Calculated properties

Within r2SCAN with semicore states, an O atom (bonded to 2 In, 1 Ga and 2 Zn at 1.97 to 2.62 Å) in a-InGaZnO (In:Ga:Zn = 3:2:1) (sample 6, generated by quenching, no defect introduced) (remark: such values missed their lab check; a learned potential made the glass) is found to have a C_Q(¹⁷O) of 2.73 MHz. Within HSE06 on r2SCAN geometries, an O atom (bonded to 2 Ga and 1 Zn; 3.50 Å from the defect) at interstitial H (charge +1; as a hydroxyl; nearest metals Ga at 2.3 Å, Zn at 2.3 Å, Ga at 2.4 Å, Ga at 2.5 Å and In at 2.8 Å) in amorphous In-Ga-Zn oxide (In:Ga:Zn = 1:4:1) (remark: such values missed their lab check; a learned potential made the glass) is found to have a C_Q(¹⁷O) of 5.21 MHz. An O atom (bonded to 1 Ga and 3 Zn; to 1 Ga and 2 Zn without the defect; 2.57 Å from the defect) at an O vacancy with one H 2.6 Å away (charge -1; as H on metal; the missing O was bonded to 2 In and 2 Zn; the metals nearest to the vacant site are In at 1.6 Å, In at 2.0 Å, Zn at 2.2 Å, Zn at 2.3 Å and Ga at 3.4 Å) in low-density amorphous InGaZnO₄ (5.24 g/cm³) was studied in LAK on r2SCAN geometries (remark: such values missed their lab check; a learned potential made the glass; metals trap two of the electrons, and in HSE06 such forms are almost never as stable as charge +1), where its C_Q(¹⁷O) equals 3.69 MHz. An O atom (bonded to 2 In and 1 Ga; 3.34 Å from the defect) at interstitial H (charge -1; as a hydroxyl; nearest metals Ga at 2.5 Å, Ga at 2.6 Å, In at 2.6 Å, Ga at 2.8 Å and In at 2.8 Å) in amorphous indium-gallium oxide (1:2 In:Ga) was studied in r²SCAN (remark: such values missed their lab check; a learned potential made the glass; metals trap two of the electrons, and in HSE06 such forms are almost never as stable as charge +1; includes a lasting rearrangement of the glass), where its C_Q(¹⁷O) equals 5.28 MHz and its η (EFG) equals 0.59. Within r²SCAN, an O atom (bonded to 2 Ga and 1 Zn; 3.99 Å from the defect) at an O vacancy with one H 3.5 Å away (charge -1; as H on metal; the missing O was bonded to 2 Ga and 1 Zn; the metals nearest to the vacant site are Ga at 1.3 Å, Ga at 1.8 Å, Zn at 2.1 Å, Ga at 3.2 Å and Ga at 3.5 Å) in amorphous gallium-zinc oxide (2:1 Ga:Zn) (remark: such values missed their lab check; a learned potential made the glass; metals trap two of the electrons) is found to have a C_Q(¹⁷O) of 5.01 MHz and a η (EFG) of 0.89. An O atom (bonded to 2 In, 1 Ga and 1 Zn; 3.28 Å from the defect) at an O vacancy holding two H (charge +2; as one H on metal and a hydroxyl; the missing O was bonded to 1 In, 2 Ga and 1 Zn; nearest metals Ga at 1.8 Å, Ga at 2.3 Å, In at 2.4 Å, Zn at 2.8 Å and Ga at 3.4 Å) in a-InGaZnO (In:Ga:Zn = 2:3:1) was studied in LAK on r2SCAN geometries (remark: such values missed their lab check; a learned potential made the glass), where its C_Q(¹⁷O) equals 2.80 MHz. Within HSE06 on r2SCAN geometries, an O atom (bonded to 3 Ga; 2.93 Å from the defect) at interstitial H (charge -1; as H on metal; nearest metals In at 1.7 Å, Ga at 2.3 Å, Ga at 2.7 Å, Ga at 2.9 Å and Ga at 3.0 Å) in amorphous indium-gallium oxide (1:5 In:Ga) (remark: such values missed their lab check; a learned potential made the glass; usually not the lowest form at this charge; includes a lasting rearrangement of the glass) is found to have a C_Q(¹⁷O) of 6.11 MHz. Within r²SCAN, an O atom (bonded to 1 Ga and 3 Zn; to 1 Ga and 2 Zn without the defect; 3.09 Å from the defect) at interstitial H (charge -1; as H on metal; nearest metals Zn at 1.7 Å, Ga at 1.8 Å, Zn at 3.1 Å, Zn at 3.2 Å and Ga at 3.2 Å) in amorphous Ga-Zn oxide (Ga:Zn = 1:1) (remark: such values missed their lab check; a learned potential made the glass; usually not the lowest form at this charge) is found to have a C_Q(¹⁷O) of -3.84 MHz and a η (EFG) of 0.71. Within HSE06 on r2SCAN geometries, an O atom (bonded to 2 In and 2 Zn; 3.49 Å from the defect) at interstitial H (charge -1; as H on metal; nearest metals Zn at 1.7 Å, Zn at 1.8 Å, In at 2.9 Å, Zn at 3.0 Å and Zn at 3.2 Å) in amorphous In-Zn oxide (In:Zn = 1:2) (remark: such values missed their lab check; a learned potential made the glass; usually not the lowest form at this charge) is found to have a C_Q(¹⁷O) of -1.28 MHz. An O atom (bonded to 4 In at 2.07 to 2.28 Å) in amorphous In-Ga oxide (In:Ga = 2:1) (defect-free, quenched sample 8) was studied in LAK on r2SCAN geometries (remark: such values missed their lab check; a learned potential made the glass), where its C_Q(¹⁷O) equals 1.42 MHz. Within r²SCAN, an O atom (bonded to 1 In and 3 Zn; 3.18 Å from the defect) at interstitial H (charge -1; as a hydroxyl; nearest metals Zn at 2.4 Å, In at 2.8 Å, In at 2.9 Å, In at 3.0 Å and In at 3.1 Å) in amorphous In-Zn oxide (In:Zn = 2:1) (remark: such values missed their lab check; a learned potential made the glass; metals trap two of the electrons, and in HSE06 such forms are almost never as stable as charge +1) is found to have a C_Q(¹⁷O) of 1.98 MHz and a η (EFG) of 0.59. Within LAK on r2SCAN geometries, an O atom (bonded to 2 In and 2 Zn; 3.96 Å from the defect) at interstitial H (charge +1; as a hydroxyl; nearest metals Zn at 2.2 Å, Zn at 2.4 Å, Zn at 2.4 Å, Zn at 2.5 Å and Zn at 3.2 Å) in a-InGaZnO (In:Ga:Zn = 2:1:3) (remark: such values missed their lab check; a learned potential made the glass; includes a lasting rearrangement of the glass) is found to have a C_Q(¹⁷O) of 2.68 MHz.